## SrGa2H2 (space group P-3m1, No. 164)
GGA-PBEsol results
ΔE_f: -0.47 eV atom⁻¹

## ordered Ta0.5Nb0.5N (space group P4/mmm, No. 123)
MACE-MPA-0 (machine-learned potential) results
ΔE_f: -0.91 eV atom⁻¹

## TiPtSe4 (space group P2/m, No. 10)
r2SCAN+rVV10 results
remark: doubtful: it includes the strain energy of another functional's geometry
ΔE_f: -0.78 eV atom⁻¹

## Sc5Al2N7 (space group C2/m)
GGA-PBE results
ΔE_f: -1.70 eV atom⁻¹